- C6F8O4 (P-1): rVV10 (remark: doubtful) lattice parameter b 5.188 Å
- hexagonal niobium diboride: rev-vdW-DF2 Debye temperature from elastic wave velocities 847.8 K; vs experimental value: Debye temperature 701 K
- ordered Hf₀.₅Zr₀.₅Pt₆In (I4/mmm), +4.5% biaxial strain in the (110) plane: HSE12s calculated bandgap energy 0.0 eV
- Ga₄CaO₇ (C2/c), +2.4% uniaxial strain along [100], other dimensions held: DFT (PBEsol) electron effective mass 0.35 m₀
- Al3B2Sb5 (I-4m2), -4.5% biaxial strain in the (001) plane, other dimensions held: PET-MAD-S 1.6+D3(BJ) (machine-learned potential) elastic strain energy 50.83 meV/atom, average in-plane stress (σ_xx + σ_yy)/2 (tensile > 0) -8.178 GPa
- CsBe2I5 (C2): DFT (PBEsol) electron effective mass 0.47 m₀
- CdKRbO₂ (I4mm), -3% biaxial strain in the (001) plane: revTPSS orientationally averaged effective hole mass (harmonic average) 2.005 m₀, elastic strain energy 5.838 meV/atom, average in-plane stress (σ_xx + σ_yy)/2 (tensile > 0) -1.251 GPa
- AlHg₂AuSe₄ (I4̄2m): HSE06 hybrid DFT calculated bandgap energy 0.4 eV
- PtBaK₂O₄ (I4̄m2): HSE06 hybrid DFT (remark: doubtful: a missing or small moment may come from starting with too little spin, or none) calculated bandgap energy 0.7 eV
- Ag2CuAlTe4 (I-4): DFT (PBEsol) cell volume per atom 28 A^3/atom
- RuIrCo4 (C2/m): SevenNet-l3i5 (machine-learned potential) (remark: without LO-TO splitting) maximum zone-center phonon frequency (no LO-TO splitting) 412 cm⁻¹
- LuY₇C₃N (R3m), at 3 GPa: r2SCAN+SOC density of states within about 0.4 eV of the Fermi energy 0.662 states/eV per atom
- AgAl3 (P63/mmc): HLE17 density of states within about 0.2 eV of the Fermi energy 0.424 states/eV per atom
- magnesium sulphide (P3m1): r2SCAN+rVV10 orientationally averaged effective hole mass (harmonic average) 0.904 m₀
- MoAl (C2/m): r2SCAN meta-GGA B_0 181 GPa
- IrBaCs₂O₄ (I4̄m2): vdW-DF-C09 (remark: not the ground state; doubtful: it includes the strain energy of another functional's geometry) formation enthalpy -1.8 eV atom⁻¹